Computed values

Task: estimate the r²SCAN result for P on the N site complexed with F on the N site in gallium nitride GaN (charge +2, Cs symmetry, atom: the defect's F, with 4 Ga as neighbours).
Answer: on-site force constant (stiffest axis, with all other atoms held) 4.90 eV/Å², on-site force constant (middle axis, with all other atoms held) 3.59 eV/Å² and on-site force constant (softest axis, with all other atoms held) 2.96 eV/Å²

Q: What does r2SCAN+rVV10 give for Al_3 on TiN(111):F, with F in all sites of the next N layer (lowest heaped or upright form) (remark: an idealized termination)?
A: The shortest Al-Al distance within the cluster is 2.48 Å, the shortest distance to a surface F atom is 1.80 Å, the net Bader charge on the cluster is 1.02 e, the net Hirshfeld spin moment on the cluster is 0.0 μB and the adhesion energy against the free cluster frozen in this shape (positive if bound) is 0.52 eV.

Q: What does r²SCAN give for polar orthorhombic (Pca21) Hf0.75Zr0.25O2 with Gd on 6.25% of the cation sites and compensating vacancies on 1.56% of the O sites (stress-free, one quasi-random Hf23Zr7Gd2O63 cell, lowest unconstrained path found for polarization reversal in 32 formula units) (remark: not checked against measurements)?
A: The switching barrier is 52.3 meV per formula unit.

Task: estimate the r2SCAN molecular dynamics result for one impact of a neutral 25 eV Ar atom on initially bare W(110), after adding 14.2 F per nm² (incident along the normal, aimed at a point 0.1 Å from the highest atom, which is F, on a line that passes 0.08 Å from F 1.6 Å above the top and 1.37 Å from W at the top, slab at 0 K, depths below the host's highest atom, negative above it) (remark: one trajectory, not a mean).
Answer: gain in potential energy (at 79.3 fs) 12.87 eV, gain in potential energy (at 106.2 fs) 13.93 eV, gain in potential energy (at 132.3 fs) 15.35 eV, gain in potential energy (at 158.2 fs) 13.12 eV, gain in potential energy (at 200.7 fs) 11.00 eV and gain in potential energy (at 370.7 fs) 8.32 eV

Task: estimate the HSE06-D3(BJ)//r2SCAN+rVV10 with a CCSD(T) cluster correction result for the reaction Si-H* + BEt3 → Si-BEt2* + C2H6 (ligand exchange on a hydrogen-ended surface) on (2×1) dimer reconstruction of silicon (100) bearing one chemisorbed hydrogen atom on each dimer atom (1.18 nm² cell) (remark: not checked against measurements).
Answer: activation barrier (from the adsorbed state) 1.07 eV, transition-state energy (relative to the separated reactants) 0.52 eV, reverse barrier (from the adsorbed products) 1.06 eV and overall barrier (largest rise from any state to a later one, desorption included) 1.07 eV

Task: estimate the transition-state theory on PBEsol with r2SCAN+rVV10's prefactor result for an isolated S adatom on Pt(100) (remark: the same calculation in r2SCAN+rVV10 missed its lab check on barriers).
Answer: rate per path of hopping in the easiest direction (25 °C) 1.9e-05 s⁻¹, rate per path of hopping in the easiest direction (100 °C) 0.058 s⁻¹, rate per path of hopping in the easiest direction (250 °C) 540 s⁻¹ and rate per path of hopping in the easiest direction (400 °C) 85000 s⁻¹

Task: estimate the PBEsol (partly with r2SCAN force constants) + T-matrix and Boltzmann transport result for Ga on the C site in zinc-blende SiC (charge +1, 2 unpaired electrons, no free-carrier scattering, 1e20 defects/cm³) (remark: the same calculation in r2SCAN missed its lab check on dopants that give free carriers; the defect's scattering is probably a little low; leaves out scattering by the defect's spin or reorientation; may not be converged in the phonon mesh; rough, as its electronic state depends on the k-points; sensitive to a small gap between the defect's levels).
Answer: lattice thermal conductivity at 300 K (with only the defect's force-constant change) 179 W/(m K)

Q: What does G0W0@ωB97X-D3(BJ)//ωB97X-D3(BJ) give for gaseous PbH4 (name: lead tetrahydride)?
A: The binding energy of occupied level 1 (counted from the highest, with levels of like energy grouped) is 11.6 eV.

Task: estimate the LAK on r2SCAN geometries result for an O atom (bonded to 1 Ga and 3 Zn; 2.92 Å from the defect) at an O vacancy (charge +2; the missing O was bonded to 2 Ga and 1 Zn; nearest metals Zn at 2.1 Å, Ga at 2.4 Å, Zn at 2.9 Å, Ga at 2.9 Å and In at 3.1 Å) in non-crystalline InGaZnO4 (remark: such values missed their lab check; a learned potential made the glass).
Answer: quadrupole coupling C_Q of ¹⁷O -1.45 MHz

Q: What does r²SCAN give for Cl-for-Al substitution at the coincidence-site-lattice interface of IrAl(110) with O-terminated α-quartz SiO2(0001) (one solute atom per 1.27 nm², matched at 10:6 surface cells, rotated by 0°, SiO2 strained by 1.4% and -0.6%) (remark: this method missed its lab check; an idealized interface, with no sites tried inside the SiO2; the partner has distorted; the host has moments that may be an artifact; a lower, rearranged form isn't counted; the conductor would break within itself first; the fracture surfaces are metastable; the bare oxygen-rich face may have a lower form)?
A: The Rice-Wang change in the work of separation per solute atom (negative if embrittling) (solute on the IrAl fracture surface) is -3.23 eV and the change in the work of separation per area (solute on the IrAl fracture surface) is -0.41 J/m².

Task: estimate the r2SCAN-D4/SMD//B3LYP-D4 result for the aqueous Si-N bond scission in Si(SiH3)2(NH2)-NHSiH3, a silicon-rich nitride cluster, by H3PO4 (3 further explicit waters, etchant at 1 mol/L, associative path) (remark: this method missed its lab check).
Answer: Gibbs energy of the reactant complex relative to the separated reactants (25 °C) -5.9 kJ/mol, Gibbs energy of the first intermediate relative to the separated reactants (adduct, 25 °C) -17.8 kJ/mol, Gibbs energy of the second transition state relative to the separated reactants (H transfer, 25 °C) -10.0 kJ/mol, Gibbs energy of the second intermediate relative to the separated reactants (adduct, 25 °C) -28.6 kJ/mol and Gibbs energy of the product complex relative to the separated reactants (25 °C) -26.6 kJ/mol

Task: estimate the HSE06 result for the P interstitial in scandium aluminum nitride ScAl7N8 (space group Cm, monoclinic) (an ordered alloy) (remark: a lower state may be missing; the host's gap may be too narrow; this method missed its lab check).
Answer: transition level above valence band (+3/0) 2.39 eV and transition level below conduction band (+3/0) 2.96 eV

Task: estimate the RPBE result for grain boundary diffusion of Au along the Σ5 (210)[001] symmetric tilt grain boundary in fcc Rh (remark: the same calculation in r2SCAN missed its lab check).
Answer: energy of the substitutional Au above the most stable state of Au there 0.00 eV, energy of the pair of substitutional Au and a vacancy on Rh sites above the most stable state of Au there 0.91 eV and energy of the Au interstitial or interstitialcy above the most stable state of Au there 1.09 eV

Q: What does ωB97X-D3(BJ) give for a reaction intermediate of Mo(CH2CHCH2)4 + AlH3 → MoH(CH2CHCH2)3 + AlH2(CH2CHCH2) (ligand exchange, gas phase) (singlet, with both the old and the new bonds)?
A: The Al-C distance (bond that the reaction forms) is 2.01 Å and the Al-C Mayer bond order (bond that the reaction forms) is 0.94.

Q: What does LAK with a full core hole on r2SCAN geometries give for an O atom (neighbours Ga at 1.89 Å (which has 3 O), Ga at 1.89 Å (4 O), Zn at 1.95 Å (4 O); 3.06 Å from the defect) at an O vacancy (charge 0; the missing O was bonded to 3 Ga; nearest metals Ga at 1.3 Å, Ga at 1.8 Å, Ga at 2.9 Å, Zn at 3.4 Å and Ga at 3.5 Å) in a-Ga-Zn-O (cation ratio Ga:Zn = 2:1) (remark: such values missed their lab check; a learned potential made the glass; includes a lasting rearrangement of the glass)?
A: The shift of the onset of the O K-edge absorption (relative to the same atom without the defect) is -0.38 eV and the shift of the centroid of the O K-edge absorption (relative to the same atom without the defect) is 0.17 eV.

Task: estimate the transition-state theory on PBEsol with r2SCAN+rVV10's prefactor result for a single silver adatom at the B-type step edge, with its triangular microfacet, on rhenium (0001) (remark: the same calculation in r2SCAN+rVV10 missed its lab check on barriers).
Answer: rate per path of descending the step by a hop (25 °C) 3.3e+06 s⁻¹, rate per path of descending the step by a hop (100 °C) 4.1e+07 s⁻¹, rate per path of descending the step by a hop (250 °C) 7.3e+08 s⁻¹ and rate per path of descending the step by a hop (400 °C) 3.6e+09 s⁻¹

Task: estimate the r2SCAN+rVV10//rev-vdW-DF2 result for AlH3(N(CH3)3)* → AlH3* + N(CH3)3* on Mo(110) precovered with 8.0 Cl per nm² (1.12 nm² cell) (remark: the same calculation in rev-vdW-DF2 missed its lab check on clean surfaces' barriers; the barrier may be too high, as the path starts above the reactants' lowest state; the layer rearranges into a higher form than its reference, and a lower one may exist; the clean surface was searched harder than the layer; only an estimate, as no saddle converged).
Answer: energy of the transition state less that on the clean surface, both relative to the gas 2.83 eV

Task: estimate the r2SCAN+rVV10 result for GaN, layered hexagonal, buckling suppressed by constraint, cation-site dopants Li (2.08%) and Ti (4.17%) (stress-free, one quasi-random Ga45Ti2LiN48 cell).
Answer: effective coordination number of Ga 3.6, mean bond length of Ga 1.940 Å, effective coordination number of Ti 3.9, mean bond length of Ti 1.950 Å, effective coordination number of Li 3.3 and mean bond length of Li 1.999 Å

Task: estimate the HISS result for Ti on Ga's site next to interstitial H in β-Ga2O3 (space group C2/m) (on the Ga site with 6 O neighbours at a mean 2.00 Å, net spin 0 μB at charge +2 and 1 μB at charge +1, in a metastable form at charge +1) (remark: the pair isn't bound at some charges; such values missed their lab check).
Answer: vertical emission energy if radiative (electron capture at charge +2) 0.79 eV and vertical photoionization energy (electron release from charge +1) 3.15 eV

Q: What does r²SCAN give for antisite P on the In sublattice complexed with antisite P on the In sublattice in indium phosphide InP (charge 0)?
A: The Bader charge of In (one atom 4.8 Å from the defect's centre) is 0.84 e, the Bader charge of P (one atom 5.0 Å from the defect's centre) is -0.60 e and the Bader charge of P (one atom 5.4 Å from the defect's centre) is -0.81 e.

Task: estimate the HSE06-D3//r2SCAN+rVV10 result for SiHMe3 adsorbed on bare hexagonal La2O3(0001) (coverage 0.83 per nm², reacted: split into SiC3H9 (on O) and H (on La), 1 Si-H bond opened) (remark: not checked against measurements; other products may be lower).
Answer: reactive adsorption energy from the gas (negative if exothermic) -1.07 eV

Q: What does r²SCAN give for Re on the Al site in sapphire (Al2O3) (net spin 1 μB at charge -1 and 0 μB at charge -2) (remark: such values missed their lab check)?
A: The relaxation energy (charge -1, from the geometry of charge -2) is 1.19 eV, the Huang Rhys factor (charge -1, from the geometry of charge -2) is 19, the effective phonon energy (charge -1, along the -1/-2 configuration coordinate) is 53 meV, the relaxation energy (charge -2, from the geometry of charge -1) is 1.12 eV, the Huang Rhys factor (charge -2, from the geometry of charge -1) is 18 and the effective phonon energy (charge -2, along the -1/-2 configuration coordinate) is 50 meV.

Q: What does harmonic transition-state theory on rev-vdW-DF2 give for the reaction Ru(cymene)(chd)* → Ru(cymene)* + chd* on Ru(10-15) precovered with 0.6 cymene per nm² (1.69 nm² cell, chd: 1,3-cyclohexadiene, cymene: p-cymene) (remark: this method missed its lab check on clean surfaces' barriers; the barrier may be far too high, as the path may not begin at the reactant's lowest pose; the layer rearranges into a higher form than its reference, and a lower one may exist; close to its periodic image, so may depend on the cell's size; the search may have missed a lower arrangement of the layer; may be too fast, as any rise to the separated fragments isn't counted)?
A: The log10 of the reaction probability per collision from the gas (300 °C, if the layer doesn't block it) is 0.0.

Task: estimate the optB88-vdW//rev-vdW-DF2 result for HfF3 adsorbed on Hf/N-terminated HfN(100) (remark: the same calculation in rev-vdW-DF2 missed its lab check on binding energies).
Answer: harmonic free energy of adsorption at 10 Pa (200 °C) -2.38 eV, harmonic free energy of adsorption at 10 Pa (300 °C) -2.10 eV and harmonic free energy of adsorption at 10 Pa (400 °C) -1.83 eV

Q: What does r2SCAN+rVV10 give for the reaction O-TaCl4* + H2O → O-TaCl3(OH)* + HCl (co-reactant's ligand exchange; following O-H* + TaCl5 → O-TaCl4* + HCl; the grafted Ta is bonded to two O of the surface) on hydroxylated m-HfO2(-111) with 2.3 terminal and 2.3 bridging OH per nm² (1.31 nm² cell) (remark: not checked against measurements; the reference surface relaxed to a lower form; the surface rearranged as it relaxed)?
A: The reaction energy (from the separated reactants to the separated products) is 0.11 eV and the reaction energy (from the separated reactants to the separated products, at the best site found) is -0.27 eV.

Task: estimate the HSE06 result for Co on the Ge site in rutile GeO2 (space group P42/mnm, tetragonal) (net spin 1 μB at charge 0 and 0 μB at charge -1).
Answer: mass-weighted displacement ΔQ between the charge states (0/-1) 0.86 amu^½ Å and largest displacement of an atom between the charge states (0/-1) 0.05 Å

Q: What does HSE06 give for O-vacancy defect near the interface between SiO2 and Ge(001) (0.7 Å into the amorphous SiO2 from interface 2, at a site bonded to 1 Ge + 1 Si) (remark: one site in one model; this method missed its lab check)?
A: The isotropic Ge-73 hyperfine coupling of the atom with the most spin (charge state +1) is -204.0 MHz.

Q: What does r²SCAN give for a Zn atom (bonded to 4 O at 1.95 to 2.04 Å) in a-In-Zn-O (cation ratio In:Zn = 1:5) (defect-free, quenched sample 3) (remark: such values missed their lab check; a learned potential made the glass)?
A: The quadrupole coupling C_Q of ⁶⁷Zn is 16.0 MHz and the field-gradient asymmetry η is 0.18.

Q: What does rev-vdW-DF2 give for niobium substituting for a single rhodium atom 0.5 Å beneath the silicon-terminated (011) surface of RhSi in the MnP structure (axes b < a < c) (remark: this method missed its lab check on pure metals)?
A: The substitution energy (Nb taken from solid Nb, Rh returned to solid Rh) is 1.81 eV and the segregation energy (from the like site 3.3 Å deep, negative if this site is favored) is 0.15 eV.

Task: estimate the r²SCAN result for the F interstitial complexed with S on the O site in α-quartz SiO2 (charge +1, C1 symmetry, atom: the defect's S, with 1 F and 2 Si as neighbours).
Answer: on-site force constant (stiffest axis, with all other atoms held) 27.3 eV/Å², on-site force constant (middle axis, with all other atoms held) 18.9 eV/Å² and on-site force constant (softest axis, with all other atoms held) 10.5 eV/Å²

Task: estimate the PBEsol result for Pr-doped polar orthorhombic Hf0.5Zr0.5O2 (Pca2₁) with Pr on 12.5% of cation sites and charge-compensating vacancies on 3.12% of O sites (stress-free, one quasi-random Hf14Zr14Pr4O62 cell, single domain, axis 1 the long one and 3 along the polarization as counted from fluorite) (remark: not checked against measurements).
Answer: piezoelectric constant e33 -0.96 C/m², piezoelectric constant e31 -0.32 C/m², piezoelectric constant e32 -1.09 C/m², piezoelectric constant e15 0.17 C/m² and piezoelectric constant e24 0.75 C/m²

Q: What does r²SCAN give for tetragonal (P42/nmc) Hf0.5Zr0.5O2 with Lu on 6.25% of the cation sites and compensating vacancies on 1.56% of the O sites (clamped to the polar phase's (111) plane at +2% biaxial strain, in its own lowest orientation, one quasi-random Hf15Zr15Lu2O63 cell) (remark: the same calculation in r2SCAN+rVV10 missed its lab check; the tetragonal cell is distorted, and is tetragonal only on average)?
A: The energy relative to the polar Pca21 film is 12.1 meV per formula unit.